DFT results

With r2SCAN+D3(BJ), we obtain for Zn2SnSiN4 (I-4) (-1% biaxial strain in the (001) plane) a lowest zone-center optical phonon frequency (negative if imaginary) of 161.8 cm⁻¹, an average high-frequency dielectric constant of 5.637 and a direction-averaged n(0) of 2.374.